Computed values

monoclinic zirconia (P2_1/c, No. 14), pair made of a hafnium-on-zirconium substitution and a nitrogen-on-oxygen substitution (Hf_Zr–N_O), charge +2, spin 1/2, on the O site with 3 Zr at a mean 2.09 Å, about C1 symmetry, nucleus: O with 1 Hf at 2.13 Å and 3 Zr at 2.14 to 2.29 Å, 2.61 Å from the atom with the most spin / HSE / ¹⁷O isotropic hyperfine coupling constant: -3.37 MHz / axial component of the ¹⁷O hyperfine tensor, (A∥ − A_iso)/2: -2.11 MHz / oxygen-17 quadrupole coupling constant (QCC): -0.95 MHz / quadrupole asymmetry parameter: 0.29 / Voronoi atomic spin population ρ: 0.011 electrons / spin-up minus spin-down p occupation in the atom's PAW sphere: 0.009 electrons
alpha-alumina (R-3c, No. 167), pair made of a chlorine-on-oxygen substitution and a germanium-on-aluminum substitution (Cl_O–Ge_Al), charge -1, spin 1/2, about C1 symmetry, nucleus: O with 4 Al at 1.87 to 1.99 Å, 2.78 Å from the atom with the most spin, mean of 2 alike / r2SCAN on HSE06 geometries (remark: in a test radical the isotropic part was over 25% off the all-electron value) / ¹⁷O isotropic hyperfine coupling constant: -61.1 MHz / axial component of the ¹⁷O hyperfine tensor, (A∥ − A_iso)/2: -6.32 MHz
monoclinic hafnium oxide, iridium interstitial (Ir_i), charge +2, spin 1/2, about Ci symmetry, nucleus: O with 1 Ir at 2.01 Å and 3 Hf at 2.13 to 2.23 Å, 2.01 Å from the atom with the most spin, mean of 2 alike / HSE / ¹⁷O isotropic hyperfine coupling constant: -2.26 MHz / axial component of the ¹⁷O hyperfine tensor, (A∥ − A_iso)/2: -3.54 MHz / oxygen-17 quadrupole coupling constant (QCC): -4.99 MHz / quadrupole asymmetry parameter: 0.41 / Voronoi atomic spin population ρ: 0.016 electrons / spin-up minus spin-down p occupation in the atom's PAW sphere: 0.008 electrons
cubic Y2O3 (Ia-3), Cu on Y's site, charge +2, spin 1, on the Y site with 6 O at a mean 2.28 Å, about C1 symmetry, nucleus: O with 1 Cu at 1.88 Å and 3 Y at 2.29 to 2.40 Å, 3.05 Å from the atom with the most spin / DD-PBE0 on HSE06 geometries (remark: a lower, rearranged state exists) / ¹⁷O isotropic hyperfine coupling constant: -1.15 MHz / axial component of the ¹⁷O hyperfine tensor, (A∥ − A_iso)/2: -2.07 MHz / oxygen-17 quadrupole coupling constant (QCC): -7.10 MHz / Voronoi atomic spin population ρ: 0.021 electrons
magnesium oxide (MgO) (Fm-3m, No. 225), pair made of a titanium-on-magnesium substitution and a hydrogen interstitial (Ti_Mg–H_i), charge 0, spin 1/2, about Cs symmetry, nucleus: O with 1 H at 2.01 Å, 5 Mg at 2.01 to 2.26 Å and 1 Ti at 2.15 Å, 2.15 Å from the atom with the most spin, mean of 2 alike / PBEsol on HSE06 geometries / ¹⁷O isotropic hyperfine coupling constant: 4.56 MHz / axial component of the ¹⁷O hyperfine tensor, (A∥ − A_iso)/2: -3.21 MHz / oxygen-17 quadrupole coupling constant (QCC): 1.71 MHz / Voronoi atomic spin population ρ: 0.015 electrons
ordered Hf0.5Zr0.5O2 (Pc, No. 7), pair made of a silicon-on-hafnium substitution and a tungsten-on-hafnium substitution (Si_Hf–W_Hf), polar orthorhombic phase, Hf and Zr in alternate (001) planes, charge -1, spin 3/2, about C1 symmetry, nucleus: O with 1 Si at 1.67 Å and 2 Zr at 2.16 to 2.32 Å, 3.15 Å from the atom with the most spin / HSE / ¹⁷O isotropic hyperfine coupling constant: -5.13 MHz / axial component of the ¹⁷O hyperfine tensor, (A∥ − A_iso)/2: -0.99 MHz / oxygen-17 quadrupole coupling constant (QCC): -4.72 MHz / quadrupole asymmetry parameter: 0.28 / Voronoi atomic spin population ρ: 0.031 electrons / s-orbital spin population in the atom's PAW sphere: 0.002 electrons
hexagonal lanthanum oxide (P-3m1, No. 164), pair made of a fluorine-on-oxygen substitution and an oxygen vacancy (F_O–V_O), charge -2, spin 3/2, on the O site with 6 La at a mean 2.73 Å and the O site with 4 La at a mean 2.39 Å, about Cs symmetry, nucleus: O with 4 La at 2.35 to 2.46 Å, 5.98 Å from the atom with the most spin / PBEsol on HSE06 geometries (remark: the ground state is unsure) / ¹⁷O isotropic hyperfine coupling constant: -1.87 MHz / axial component of the ¹⁷O hyperfine tensor, (A∥ − A_iso)/2: -0.17 MHz / oxygen-17 quadrupole coupling constant (QCC): -0.53 MHz / Voronoi atomic spin population ρ: 0.006 electrons
alpha-quartz silica (P3_221, No. 154), pair made of an aluminum-on-silicon substitution and a lithium interstitial (Al_Si–Li_i), charge -1, spin 1/2, about C1 symmetry, nucleus: O with 2 Si at 1.60 to 1.63 Å, 3.63 Å from the atom with the most spin / PBEsol on HSE06 geometries (remark: this charge is never the stable one) / ¹⁷O isotropic hyperfine coupling constant: -32.8 MHz / axial component of the ¹⁷O hyperfine tensor, (A∥ − A_iso)/2: -3.92 MHz / oxygen-17 quadrupole coupling constant (QCC): -5.07 MHz / Voronoi atomic spin population ρ: 0.037 electrons
beta-Ga2O3 (C2/m), F on O's site next to Fe on Ga's site, charge 0, spin 2, on the O site with 3 Ga at a mean 1.91 Å and the Ga site with 6 O at a mean 2.00 Å, about C1 symmetry, nucleus: O with 2 Ga at 1.80 to 1.90 Å and 1 Fe at 2.06 Å, 2.06 Å from the atom with the most spin / HSE / ¹⁷O isotropic hyperfine coupling constant: -11.4 MHz / axial component of the ¹⁷O hyperfine tensor, (A∥ − A_iso)/2: -1.77 MHz / oxygen-17 quadrupole coupling constant (QCC): -4.48 MHz / quadrupole asymmetry parameter: 0.80 / Voronoi atomic spin population ρ: 0.047 electrons / s-orbital spin population in the atom's PAW sphere: 0.005 electrons
hafnon (hafnium silicate), pair made of a silicon-on-hafnium antisite and a silicon-on-hafnium antisite (Si_Hf–Si_Hf), charge -1, spin 1/2, about C1 symmetry, nucleus: O with 2 Si at 1.68 to 1.79 Å and 1 Hf at 2.27 Å, 1.79 Å from the atom with the most spin / DD-PBE0 on HSE06 geometries (remark: this charge is never the stable one) / ¹⁷O isotropic hyperfine coupling constant: -33.8 MHz / axial component of the ¹⁷O hyperfine tensor, (A∥ − A_iso)/2: -8.65 MHz / oxygen-17 quadrupole coupling constant (QCC): 4.66 MHz / Voronoi atomic spin population ρ: 0.050 electrons